1. fcc Cu(110) grown on trigonal GaPO4(10-12), coincidence cell 3: r2SCAN+rVV10 shortest nearest-neighbor distance across the interface 1.92 Å, interface dipole -2.88 eV